Calculated properties

PBE0-D3(BJ)/SMD//B3LYP-D4 with no outer waters run on aqueous conversion of [Ru(H2PO4)(OH)3(H2O)2] (octahedral, triplet, ligand bound by 1 phosphoryl O, protonated at phosphoryl O ×2) to [Ru(H2PO4)(OH)3(H2O)2] (octahedral, singlet, ligand bound by 1 phosphoryl O, protonated at phosphoryl O ×2), ligand, in any protonation state: phosphate (remark: not checked against measurements) finished: standard Gibbs free energy change at 25 °C = 36.9 kJ mol⁻¹
ωB97M-V/SMD//B3LYP-D4 with no outer waters run on aqueous conversion of [Ge(C6H5O)(OH)3(H2O)] (trigonal bipyramidal, singlet, ligand bound by 1 phenolic O) to [Ge(C6H5O)(OH)3] (tetrahedral, singlet, ligand bound by 1 phenolic O), balanced by liquid water; ligand, in any protonation state: phenolate (remark: not checked against measurements) finished: standard Gibbs free energy change at 25 °C = -17.0 kJ mol⁻¹
LC-ωPBE-D3(BJ)/SMD//B3LYP-D4 with no outer waters run on the aqueous conversion of [Y(C6H6O7)(H2O)5]⁺ (square antiprismatic, singlet, ligand bound by 1 alcohol OH and 2 carboxyl O, protonated at carboxyl O and coordinated alcohol O) to [Y(C6H6O7)(H2O)4]⁺ (capped trigonal prismatic, singlet, ligand bound by 1 alcohol OH and 2 carboxyl O, protonated at carboxyl O and coordinated alcohol O), balanced by liquid water; ligand, in any protonation state: citrate (remark: not checked against measurements) finished: standard Gibbs free energy change at 25 °C = 7.0 kJ mol⁻¹
r²SCAN-D4/SMD//B3LYP-D4 with no outer waters run on aqueous conversion of [WO3(C2H4NO2)2]²⁻ (distorted octahedral, singlet, ligand bound by 2 amine N and 1 carboxyl O) to [WO2(C2H4NO2)2(OH)2]²⁻ (octahedral, singlet, ligand bound by 2 amine N), balanced by liquid water; ligand, in any protonation state: glycinate (remark: not checked against measurements) finished: standard Gibbs free energy change at 25 °C = 27.3 kJ mol⁻¹
ωB97M-V/SMD//B3LYP-D4 with no outer waters run on the aqueous conversion of [Sc(C2H5O7P2)(H2O)4] (pentagonal bipyramidal, singlet, ligand bound by 3 phosphoryl O, protonated at alcohol O and phosphoryl O) to [Sc(C2H5O7P2)(H2O)6] (square antiprismatic, singlet, ligand bound by 2 phosphoryl O, protonated at alcohol O and phosphoryl O), balanced by liquid water; ligand, in any protonation state: 1-hydroxyethane-1,1-diphosphonate (remark: not checked against measurements) finished: standard Gibbs free energy change at 25 °C = 20.0 kJ mol⁻¹
ωB97M-V/SMD//B3LYP-D4 with no outer waters run on the aqueous conversion of [Cd(C6H6O7)(H2O)3] (distorted octahedral, singlet, ligand bound by 1 alcohol OH and 2 carboxyl O, protonated at carboxyl O and coordinated alcohol O) to [Cd(C6H6O7)(H2O)5] (octahedral, singlet, ligand bound by 1 carboxyl O, protonated at alcohol O and carboxyl O), balanced by liquid water; ligand, in any protonation state: citrate (remark: not checked against measurements) finished: standard Gibbs free energy change at 25 °C = 18.1 kJ mol⁻¹
ωB97M-V/SMD//B3LYP-D4 with no outer waters run on aqueous conversion of [La(C2H3O2)2(H2O)5]⁺ (distorted capped square antiprismatic, singlet, ligand bound by 4 carboxyl O) to [La(C2H3O2)2(H2O)7]⁺ (capped square antiprismatic, singlet, ligand bound by 2 carboxyl O), balanced by liquid water; ligand, in any protonation state: acetate (remark: not checked against measurements) finished: standard Gibbs free energy change at 25 °C = 18.4 kJ mol⁻¹
LC-ωPBE-D3(BJ)/SMD//B3LYP-D4 with no outer waters run on the aqueous conversion of [Ge(C7H4O3)(OH)3]⁻ (trigonal bipyramidal, singlet, ligand bound by 1 carboxyl O and 1 phenolic O) to [Ge(C7H5O3)(OH)4]⁻ (trigonal bipyramidal, singlet, ligand bound by 1 carboxyl O, protonated at phenolic O), balanced by liquid water; ligand, in any protonation state: salicylate (remark: not checked against measurements) finished: standard Gibbs free energy change at 25 °C = 3.3 kJ mol⁻¹
PBE0-D3(BJ)/SMD//B3LYP-D4 with no outer waters run on aqueous conversion of [Ce(C3H2O4)(OH)(H2O)4]⁺ (distorted pentagonal bipyramidal, singlet, ligand bound by 2 carboxyl O) to [CeO(C3H3O4)(H2O)5]⁺ (pentagonal bipyramidal, singlet, ligand bound by 1 carboxyl O, protonated at carboxyl O), balanced by liquid water; ligand, in any protonation state: malonate (remark: not checked against measurements) finished: standard Gibbs free energy change at 25 °C = 14.6 kJ mol⁻¹
LC-ωPBE-D3(BJ)/SMD//B3LYP-D4 with no outer waters run on aqueous conversion of [Ta(HPO4)(H2PO4)(OH)3]⁻ (distorted octahedral, singlet, ligand bound by 3 phosphoryl O, protonated at phosphoryl O ×3) to [Ta(HPO4)(H2PO4)(OH)3(H2O)]⁻ (pentagonal bipyramidal, singlet, ligand bound by 3 phosphoryl O, protonated at phosphoryl O ×3), balanced by liquid water; ligand, in any protonation state: phosphate (remark: not checked against measurements) finished: standard Gibbs free energy change at 25 °C = 23.8 kJ mol⁻¹
PBE0-D3(BJ)/SMD//B3LYP-D4 with no outer waters run on aqueous conversion of [Pb(H3SiO4)(OH)(H2O)2] (seesaw, singlet, ligand bound by 1 O, protonated at O ×3) to [Pb(H3SiO4)(OH)(H2O)] (trigonal pyramidal, singlet, ligand bound by 1 O, protonated at O ×3), balanced by liquid water; ligand, in any protonation state: silicate (remark: not checked against measurements) finished: standard Gibbs free energy change at 25 °C = -6.5 kJ mol⁻¹
ωB97M-V/SMD//B3LYP-D4 with no outer waters run on aqueous conversion of [Ba(NH3)(OH)(H2O)6]⁺ (distorted dodecahedral, singlet) to [Ba(NH3)(OH)(H2O)5]⁺ (capped octahedral, singlet), balanced by liquid water (remark: not checked against measurements) finished: standard Gibbs free energy change at 25 °C = 13.0 kJ mol⁻¹
r²SCAN-D4/SMD//B3LYP-D4 with no outer waters run on aqueous conversion of [Ag(C10H12N2O8)(H2O)]³⁻ (roughly trigonal bipyramidal, singlet, ligand bound by 2 amine N and 2 carboxyl O) to [Ag(C10H12N2O8)]³⁻ (trigonal bipyramidal, singlet, ligand bound by 2 amine N and 3 carboxyl O), balanced by liquid water; ligand, in any protonation state: ethylenediaminetetraacetate (remark: not checked against measurements) finished: standard Gibbs free energy change at 25 °C = 2.7 kJ mol⁻¹
r²SCAN-D4/SMD//B3LYP-D4 with no outer waters run on aqueous conversion of [Bi(SO4)(OH)(H2O)5] (distorted pentagonal bipyramidal, singlet, ligand bound by 1 sulfuryl O) to [Bi(SO4)(OH)(H2O)4] (pentagonal bipyramidal, singlet, ligand bound by 2 sulfuryl O), balanced by liquid water; ligand, in any protonation state: sulfate (remark: not checked against measurements) finished: standard Gibbs free energy change at 25 °C = -5.0 kJ mol⁻¹
ωB97M-V/SMD//B3LYP-D4 with 12 explicit outer waters and a learned potential's vibrations run on aqueous conversion of [Ti(C3H5O3)(OH)(H2O)3]²⁺ (octahedral, singlet, ligand bound by 1 alcohol O and 1 carboxyl O, protonated at carboxyl O) to [Ti(C3H5O3)(OH)(H2O)4]²⁺ (octahedral, singlet, ligand bound by 1 alcohol O, protonated at carboxyl O), balanced by liquid water; ligand, in any protonation state: L-lactate (remark: not checked against measurements; unsure by about 10 kJ/mol) finished: standard Gibbs free energy change at 25 °C = 10.0 kJ mol⁻¹
ωB97M-V/SMD//B3LYP-D4 with no outer waters run on aqueous conversion of [Ba(C2O4)(OH)(H2O)6]⁻ (distorted dodecahedral, singlet, ligand bound by 1 carboxyl O) to [Ba(C2O4)(OH)(H2O)4]⁻ (capped trigonal prismatic, singlet, ligand bound by 2 carboxyl O), balanced by liquid water; ligand, in any protonation state: oxalate (remark: not checked against measurements) finished: standard Gibbs free energy change at 25 °C = -12.0 kJ mol⁻¹
ωB97M-V/SMD//B3LYP-D4 with no outer waters run on aqueous conversion of [Cd(C3H3O4)(H2O)5]⁺ (octahedral, singlet, ligand bound by 1 carboxyl O, protonated at carboxyl O) to [Cd(C3H3O4)(H2O)4]⁺ (octahedral, singlet, ligand bound by 2 carboxyl O, protonated at carboxyl O), balanced by liquid water; ligand, in any protonation state: malonate (remark: not checked against measurements) finished: standard Gibbs free energy change at 25 °C = 6.6 kJ mol⁻¹
PBE0-D3(BJ)/SMD//B3LYP-D4 with no outer waters run on the aqueous conversion of [CoI2(H2O)4] (octahedral, quartet) to [CoI2(H2O)3] (trigonal bipyramidal, quartet), balanced by liquid water (remark: not checked against measurements) finished: standard Gibbs free energy change at 25 °C = -2.5 kJ mol⁻¹
PBE0-D3(BJ)/SMD//B3LYP-D4 with no outer waters run on aqueous conversion of [Sc(NO3)(OH)(H2O)4]⁺ (distorted pentagonal bipyramidal, singlet, ligand bound by 2 O) to [Sc(NO3)(OH)(H2O)5]⁺ (dodecahedral, singlet, ligand bound by 2 O), balanced by liquid water; ligand, in any protonation state: nitrate (remark: not checked against measurements) finished: standard Gibbs free energy change at 25 °C = 21.5 kJ mol⁻¹
r²SCAN-D4/SMD//B3LYP-D4 with no outer waters run on the aqueous conversion of [V(C2H5O7P2)(OH)(H2O)3]⁻ (octahedral, triplet, ligand bound by 2 phosphoryl O, protonated at alcohol O and phosphoryl O) to [V(C2H6O7P2)(OH)2(H2O)2]⁻ (octahedral, triplet, ligand bound by 2 phosphoryl O, protonated at alcohol O and phosphoryl O ×2), balanced by liquid water; ligand, in any protonation state: 1-hydroxyethane-1,1-diphosphonate (remark: not checked against measurements) finished: standard Gibbs free energy change at 25 °C = 1.5 kJ mol⁻¹
r²SCAN-D4/SMD//B3LYP-D4 with no outer waters run on aqueous conversion of [WOCl(OH)4]²⁻ (octahedral, doublet) to [WO2Cl(OH)2]²⁻ (trigonal bipyramidal, doublet), balanced by liquid water (remark: not checked against measurements) finished: standard Gibbs free energy change at 25 °C = 12.2 kJ mol⁻¹
r²SCAN-D4/SMD//B3LYP-D4 with no outer waters run on aqueous conversion of [Hg(SO4)(OH)(H2O)2]⁻ (distorted seesaw, singlet, ligand bound by 1 sulfuryl O) to [Hg(SO4)(OH)]⁻ (linear, singlet, ligand bound by 1 sulfuryl O), balanced by liquid water; ligand, in any protonation state: sulfate (remark: not checked against measurements) finished: standard Gibbs free energy change at 25 °C = -4.0 kJ mol⁻¹
ωB97M-V/SMD//B3LYP-D4 with no outer waters run on the aqueous conversion of [Ba(H2O)9]²⁺ (tricapped trigonal prismatic, singlet) to [Ba(H2O)7]²⁺ (capped trigonal prismatic, singlet), balanced by liquid water (remark: not checked against measurements) finished: standard Gibbs free energy change at 25 °C = 2.5 kJ mol⁻¹
PBE0-D3(BJ)/SMD//B3LYP-D4 with no outer waters run on aqueous conversion of [Ga(C6H6NO6)(H2O)2] (octahedral, singlet, ligand bound by 1 amine N and 3 carboxyl O) to [Ga(C6H6NO6)(H2O)] (trigonal bipyramidal, singlet, ligand bound by 1 amine N and 3 carboxyl O), balanced by liquid water; ligand, in any protonation state: nitrilotriacetate (remark: not checked against measurements) finished: standard Gibbs free energy change at 25 °C = 6.9 kJ mol⁻¹
ωB97M-V/SMD//B3LYP-D4 with no outer waters run on aqueous conversion of [Bi(C2HO4)(H2O)6]²⁺ (dodecahedral, singlet, ligand bound by 2 carboxyl O, protonated at carboxyl O) to [Bi(C2HO4)(H2O)7]²⁺ (dodecahedral, singlet, ligand bound by 1 carboxyl O, protonated at carboxyl O), balanced by liquid water; ligand, in any protonation state: oxalate (remark: not checked against measurements) finished: standard Gibbs free energy change at 25 °C = 21.7 kJ mol⁻¹
LC-ωPBE-D3(BJ)/SMD//B3LYP-D4 with no outer waters run on aqueous conversion of [La(C3H2O4)2(H2O)7]⁻ (tricapped trigonal prismatic, singlet, ligand bound by 2 carboxyl O) to [La(C3H2O4)2(H2O)6]⁻ (tricapped trigonal prismatic, singlet, ligand bound by 3 carboxyl O), balanced by liquid water; ligand, in any protonation state: malonate (remark: not checked against measurements) finished: standard Gibbs free energy change at 25 °C = -6.6 kJ mol⁻¹
r²SCAN-D4/SMD//B3LYP-D4 with no outer waters run on the aqueous conversion of [Pb(C2HO4)(H2O)2]⁺ (distorted seesaw, singlet, ligand bound by 2 carboxyl O, protonated at carboxyl O) to [Pb(C2HO4)(H2O)3]⁺ (square pyramidal, singlet, ligand bound by 2 carboxyl O, protonated at carboxyl O), balanced by liquid water; ligand, in any protonation state: oxalate (remark: not checked against measurements) finished: standard Gibbs free energy change at 25 °C = 11.2 kJ mol⁻¹
r²SCAN-D4/SMD//B3LYP-D4 with no outer waters run on aqueous conversion of [Cr(C2H8N2)2(H2O)2]³⁺ (octahedral, quartet, ligand bound by 4 amine N) to [Cr(C2H8N2)(C2H9N2)(OH)(H2O)2]³⁺ (octahedral, quartet, ligand bound by 3 amine N, protonated at amine N), balanced by liquid water; ligand, in any protonation state: ethylenediamine (remark: not checked against measurements) finished: standard Gibbs free energy change at 25 °C = 6.7 kJ mol⁻¹
LC-ωPBE-D3(BJ)/SMD//B3LYP-D4 with no outer waters run on the aqueous conversion of [Hg(C3H2O4)(OH)(H2O)]⁻ (T-shaped, singlet, ligand bound by 1 carboxyl O) to [Hg(C3H3O4)(OH)2]⁻ (T-shaped, singlet, ligand bound by 1 carboxyl O, protonated at carboxyl O), balanced by liquid water; ligand, in any protonation state: malonate (remark: not checked against measurements) finished: standard Gibbs free energy change at 25 °C = 8.0 kJ mol⁻¹
r²SCAN-D4/SMD//B3LYP-D4 with no outer waters run on aqueous conversion of [TeO2(H3SiO4)(OH)3]²⁻ (octahedral, singlet, ligand bound by 1 O, protonated at O ×3) to [TeO3(H3SiO4)(OH)]²⁻ (trigonal bipyramidal, singlet, ligand bound by 1 O, protonated at O ×3), balanced by liquid water; ligand, in any protonation state: silicate (remark: not checked against measurements) finished: standard Gibbs free energy change at 25 °C = 14.4 kJ mol⁻¹
PBE0-D3(BJ)/SMD//B3LYP-D4 with no outer waters run on aqueous conversion of [RuO2(C4H4O6)(H2O)] (trigonal bipyramidal, triplet, ligand bound by 1 alcohol O and 1 carboxyl O, protonated at alcohol O and carboxyl O) to [RuO(C4H4O6)(OH)2] (square pyramidal, singlet, ligand bound by 2 alcohol O, protonated at carboxyl O ×2), balanced by liquid water; ligand, in any protonation state: L-tartrate (remark: not checked against measurements) finished: standard Gibbs free energy change at 25 °C = -13.2 kJ mol⁻¹
LC-ωPBE-D3(BJ)/SMD//B3LYP-D4 with no outer waters run on aqueous conversion of [TiO(H3SiO4)2(OH)2]²⁻ (distorted square pyramidal, singlet, ligand bound by 2 O, protonated at O ×6) to [TiO(H2SiO4)(H3SiO4)(OH)]²⁻ (tetrahedral, singlet, ligand bound by 2 O, protonated at O ×5), balanced by liquid water; ligand, in any protonation state: silicate (remark: not checked against measurements) finished: standard Gibbs free energy change at 25 °C = -6.8 kJ mol⁻¹